First-principles data

PbS(100) surface (Pnma) by r2SCAN+rVV10 -> ionization energy 4.7 eV; vs expt.: PbS (Fm-3m): ionisation energy 5 eV (photoemission threshold)
Na$_{2}$MgSiO$_{4}$(100) surface (Pc) by r2SCAN (remark: may be polar) -> γ$_{surf}$ 1.1 J/m2
Mn$_{3}$FeS$_{6}$ (R$\bar{3}$) by r2SCAN+rVV10 -> K$_{0}$ 58 GPa
Li$_{2}$Ga$_{7}$ (R3m) by r2SCAN -> shear elastic modulus 44 GPa, tensile modulus 105 GPa